crystal & system & method & remark & avg. NN bond length at the B atom [Å] & magnitude of the B off-centring from the lattice site [Å] & mean undoped-host bond length at the substitution site [Å] \\
\hline
B-doped SiGe (F-43m, 2.2×10²⁰ cm⁻³, 0.926% of Ge sites substituted) & ordered alloy, neutral dopants in a periodic supercell, undoped r2SCAN lattice parameters, -43m site symmetry & r2SCAN meta-GGA & not checked against measurements & 2.088 & 0.00 & 2.402 \\